Simulation summary

According to OFR2, CoTiSi (P-62m) (+2.4% axial strain along [11-20] at fixed cross-section) has an average DOS within approximately ±0.2 eV of the Fermi level of 0.733 states/eV per atom, a strain energy of 6.772 meV per atom and a σ (uniaxial, tension positive) of 7.485 GPa.
At the r2SCAN meta-GGA level, ScCaBa2Sb2 (P-4m2) shows an average DOS within approximately ±0.2 eV of the Fermi level of 1.290 states/eV per atom.
According to DFT (PBEsol), NiZrSi (Imma) has an average DOS within approximately ±0.2 eV of the Fermi level of 0.925 states/eV per atom, a GH of 103.8 GPa, a Young's modulus (Voigt–Reuss–Hill average) of 261.4 GPa, a direction-averaged ωp of 3.011 eV, a product of resistivity and electron mean free path, averaged over directions of 15.31 10⁻¹⁶ Ω m² and a Voigt-Reuss-Hill Poisson ratio ν_VRH of 0.260.
According to DFT-LDA, RhVNb2 (P4/mmm) ((001) biaxial strain, ε = +3%) has an average DOS within approximately ±0.2 eV of the Fermi level of 0.950 states/eV per atom and a ⟨vF⟩ of 2.928 10⁵ m/s.
At the optB88-vdW level, HgBaAsH (P4/nmm) ((001) biaxial strain, ε = -1.5%) shows an average DOS within approximately ±0.2 eV of the Fermi level of 0.108 states/eV per atom, a strain energy of 1.258 meV per atom and a half-trace of the in-plane stress tensor (compression negative) of -0.745 GPa.
At the TPSS level, VTiGe (P4/nmm) shows an average DOS within approximately ±0.2 eV of the Fermi level of 0.552 states/eV per atom.
At the DFT (PBEsol) level, SnHf2 (Cmmm) shows an average DOS within approximately ±0.2 eV of the Fermi level of 0.654 states/eV per atom, a GH of 54.32 GPa, a Young's modulus (Voigt–Reuss–Hill average) of 141.4 GPa, a Voigt-Reuss-Hill Poisson ratio ν_VRH of 0.301, a polycrystalline longitudinal elastic wave velocity vl of 3.901 km s⁻¹ and a speed of sound (shear waves, polycrystal) of 2.079 km s⁻¹.
According to HISS, GaZn2EuSi (I4mm) has an average DOS within approximately ±0.2 eV of the Fermi level of 0.186 states/eV per atom, a spin polarization P close to the Fermi level of -4.13 % and a maximum atom-resolved spin moment of 6.976 μ_B.
According to DFT (PBEsol), Pt2AlSi2 (C2/m) has an average DOS within approximately ±0.2 eV of the Fermi level of 0.255 states/eV per atom, a GH of 53.00 GPa, a Young's modulus (Voigt–Reuss–Hill average) of 143.5 GPa, a direction-averaged ωp of 4.896 eV, a product of resistivity and electron mean free path, averaged over directions of 16.47 10⁻¹⁶ Ω m² and a Voigt-Reuss-Hill Poisson ratio ν_VRH of 0.353.
At the OFR2 level, CuSn2 (Fm-3m) (remark: doubtful) shows an average DOS within approximately ±0.2 eV of the Fermi level of 0.469 states/eV per atom and a ⟨vF⟩ of 10.96 10⁵ m/s.
According to vdW-DF-cx, WSeTe (C2/m) (-3% biaxial strain in the (100) plane, other dimensions held) has an average DOS within approximately ±0.2 eV of the Fermi level of 0.274 states/eV per atom, a strain energy of 29.41 meV per atom and a half-trace of the in-plane stress tensor (compression negative) of -7.173 GPa.
According to r2SCAN meta-GGA, Cr3Ta4 (P6/mmm) (+1.2% [0001] uniaxial strain) has an average DOS within approximately ±0.2 eV of the Fermi level of 0.698 states/eV per atom, a strain energy of 2.209 meV per atom and a σ (uniaxial, tension positive) of 3.886 GPa.
At the DFT-LDA level, Al3InN2As2 (Cm) shows an average DOS within approximately ±0.2 eV of the Fermi level of 0.116 states/eV per atom.
According to rSCAN, CrV (Pm-3m) has an average DOS within approximately ±0.2 eV of the Fermi level of 0.966 states/eV per atom and a ⟨vF⟩ of 4.610 10⁵ m/s.
At the DFT (PBEsol) level, NbTa2C2 (R-3m) (on the lattice of NbV2C2) shows an average DOS within approximately ±0.2 eV of the Fermi level of 0.290 states/eV per atom.
According to HISS, Zr2Hf2C (P4/mmm) (remark: doubtful) has an average DOS within approximately ±0.2 eV of the Fermi level of 1.034 states/eV per atom.